pair of neutral Mg and Nb atoms in vacuum, lowest electronic state found, spin-unrestricted / scalar-relativistic r²SCAN / total spin squared ⟨S²⟩ at an interatomic distance of 1.8 Å 9.03 / total spin squared ⟨S²⟩ at an interatomic distance of 2 Å 9.06 / total spin squared ⟨S²⟩ at an interatomic distance of 2.2 Å 9.07 / total spin squared ⟨S²⟩ at an interatomic distance of 2.4 Å 9.07 / total spin squared ⟨S²⟩ at an interatomic distance of 2.6 Å 9.04
single Mo adatom at an Zn-substituted close-packed step of Mo(110), with every second edge atom replaced by Zn / transition-state theory on PBEsol with r²SCAN+rVV10's prefactor (remark: the same calculation in r2SCAN+rVV10 missed its lab check on barriers; the adatom is metastable, as it's lower once it enters or rearranges the surface; the added element's arrangement is assumed) / hopping rate per path along the step edge, at its foot, at 25 °C 0.37 s⁻¹ / hopping rate per path along the step edge, at its foot, at 100 °C 130 s⁻¹ / hopping rate per path along the step edge, at its foot, at 250 °C 110000 s⁻¹ / hopping rate per path along the step edge, at its foot, at 400 °C 4.3e+06 s⁻¹
an isolated pair of neutral C and S atoms, lowest electronic state found, positive if the S end is positive / scalar-relativistic r²SCAN / electric dipole moment μ(r = 0.35 Å) -3.31 D / electric dipole moment μ(r = 0.4 Å) -3.23 D / electric dipole moment μ(r = 0.45 Å) -3.11 D / electric dipole moment μ(r = 0.5 Å) -2.97 D / electric dipole moment μ(r = 0.6 Å) -2.69 D / electric dipole moment μ(r = 0.7 Å) -0.06 D
freestanding ZrO2 membrane with (100) faces and 6 cation layers, derived from the polar oIII polymorph (Pca2_1), polar axis c, in-plane lattice relaxed, with areas as cut, bare / HSE06 on r²SCAN+rVV10 geometries (remark: not checked against measurements; the film left that phase as it relaxed, and what it became depends on the search; the k-mesh can miss a band edge) / two-surface average ionization energy (IE) 9.08 eV / mean of the top- and bottom-surface EAs 3.53 eV / calculated electronic band gap (counting any surface states) 5.55 eV
bare W(110) versus amorphous SiO2 with 4.1 OH per nm², initial uptake of (cyclopentadienyl)trimethoxohafnium with no inhibitor, precursor at 10 Pa / transition-state theory on rev-vdW-DF2//r²SCAN+rVV10 (no better than guessing on published processes) (remark: this method missed its lab check on sticking probabilities; first steps on ideal surfaces, not a film's selectivity; one patch of a glass that a learned potential made; the slab has a lower form; this approach missed its lab check on selectivity; uptake on W(110) may be too high) / orders of magnitude by which uptake on W(110) is faster than on SiO2 at 150 °C 0.0 / orders of magnitude by which uptake on W(110) is faster than on SiO2 at 250 °C 0.3 / orders of magnitude by which uptake on W(110) is faster than on SiO2 at 350 °C 1.6
Hf(MeCp)2Me(OMe) adsorbed on hydroxylated anatase TiO2(001), with 4.7 terminal OH per nm², coverage 0.39 per nm², intact / rev-vdW-DF2//r²SCAN+rVV10 (remark: not checked against measurements; the real surface's reconstruction is left out) / E_ads (negative for stable adsorption) -1.06 eV
bare AlN(10-10), band of the Al-N stretch of N bonded to Al and two C (mixed with the motion of the slab's own bonds; one mode per cell) at the reacting site after the step SiMe3(NMe2) → SiMe3* + NMe2*, 0.9 nm² cell / r²SCAN+rVV10 (remark: the product may have lower forms) / harmonic normal-mode frequency 633 1/cm / vibrational wavenumber in the harmonic approximation with hydrogen exchanged for deuterium 594 1/cm
a-In-Zn-O (cation ratio In:Zn = 1:2), Zn atom (bonded to 5 O at 2.00 to 2.24 Å), defect-free, quenched sample 2 / LAK on r²SCAN geometries (remark: such values missed their lab check; a learned potential made the glass) / ⁶⁷Zn quadrupolar coupling constant C_Q -10.8 MHz